Computed values

According to r²SCAN+rVV10, the AlN(10-10) surface carrying 2.2 adsorbed hydrogen atoms per nm², with no adsorbates beforehand (0.93 nm^2 surface supercell) (remark: from a provisional projection) has a mean H-N ICOHP (added H bonded to 1 N) of -8.57 eV and a mean H-N bond order ICOBI (added H bonded to 1 N) of 0.86.
According to r²SCAN+rVV10, rearranged NH2/NH-terminated amorphous Si3N4 after adsorption of 1.7 HCl/nm² (1.16 nm^2 surface supercell) (remark: a rebuilt layer, which a real surface needn't reach; from a provisional projection; one patch of a glass that a learned potential made) has a mean H-N ICOHP (added H bonded to 1 N) of -9.13 eV and a mean H-N bond order ICOBI (added H bonded to 1 N) of 0.80.